Crystal	Space group	Case	Functional	Remark	Result
ScAl7N8	Cm, no. 8	sodium substitutional on scandium, ordered phase of the alloy	DD-RSH-CAM	-	free-to-bound emission linewidth at 300 K (electron capture in charge state -1) 0.62 eV
clean Co(0001)	-	reaction AcOH → OAc* + H* (by O-H scission; AcOH = acetic acid), cell footprint 0.84 nm², gas pressure set to 10 Pa	transition-state theory on rev-vdW-DF2//r²SCAN+rVV10	this method missed its lab check on sticking probabilities	Arrhenius activation energy E_a with the adsorbed state as initial state, T = 250 °C 0.32 eV; log10 of the forward rate constant from the adsorbed state (s⁻¹) at 250 °C 9.6; base-10 logarithm of the reverse rate coefficient in s⁻¹ at 250 °C 3.0; log10 of the reaction probability per surface collision at 250 °C -0.8
bare, unpassivated amorphous InGaZnO4	-	N atom (bonded to 2 C and Zr, and to Ga of the surface) of intact adsorbed ZrCp(NMe2)3, surface coverage 0.86 nm⁻²	HSE06 ΔSCF on r²SCAN+rVV10 geometries	not checked against measurements; one small patch, and a learned potential made the glass; at best metastable, as a reacted form is lower	ΔBE(N 1s) relative to N bound to 2 C and Zr in CpZr(NMe2)3 vapor 1.22 eV
cubic Nb	Im-3m	isolated 1.17 nm thick (110) slab, 5-layer slab at 300 K, current in the [001] direction	PBEsol + non-self-consistent spin-orbit coupling on rescaled r²SCAN geometries	not checked against measurements	width-normalized ballistic conductance at ΔE_F = -0.2 eV 28.1 G₀/nm; width-normalized ballistic conductance at ΔE_F = -0.1 eV 26.7 G₀/nm; width-normalized ballistic conductance at ΔE_F = +0.1 eV 24.4 G₀/nm; width-normalized ballistic conductance at ΔE_F = +0.2 eV 22.9 G₀/nm
bare Cu(100)	-	ordered monolayer of the phosphonic acid C10H6F17O3P (R-PO(OH)2 → RPO3H* + ½ H2, R = 1H,1H,2H,2H-perfluorodecyl), 2.25 molecules per nm², 1 per cell	rev-vdW-DF2	this kind of calculation missed its lab check; such tilts were far too large	chain tilt angle from the surface normal 55 deg
a-In–Ga–Zn–O with cation ratio In:Ga:Zn = 1:1:4	-	O atom (of those within 4 Å) whose 1s level changes most at an O vacancy holding two H (charge 0)	LAK ΔSCF on r²SCAN geometries	not checked against measurements; a learned potential made the glass; some sites include a lasting rearrangement of the glass	O 1s BE shift vs. the defect-free film's O mean (average of 4 sites) -0.01 eV; O 1s binding energy minus its mean over O atoms in the defect-free film, lowest of 4 sites -0.41 eV; O 1s chemical shift with respect to the average O 1s binding energy in the defect-free film, highest of 4 sites 0.45 eV; O 1s XPS BE shift variability between sites (1 SD, n = 4) 0.36 eV
ligand substitution [Ru(H2O)6]³⁺ + C6H4NO2⁻ → [Ru(C6H4NO2)(H2O)4]²⁺ + 2 H2O in water	-	ligand, in any protonation state: picolinate	PBE0-D3(BJ)/SMD//B3LYP-D4 with no outer waters	the same calculation in ωB97M-V/SMD missed its lab check; the method's mean absolute error on like measurements is 8.8 log units	log10 of the association constant at 25 °C 29.6
CH3NH* → CH3N* + H* on Ru(0001)	-	-	optB88-vdW//rev-vdW-DF2	the same calculation in rev-vdW-DF2 missed its lab check	reaction barrier measured from the adsorbed reactant 0.67 eV